Simulation summary

crystal; space group; method; result
TiRu4Zn2Ge; P4/mmm; PBEsol; cell volume per atom 13 Å3/atom
MoVN; P3m1; PBEsol; ΔHf -0.7 eV/atom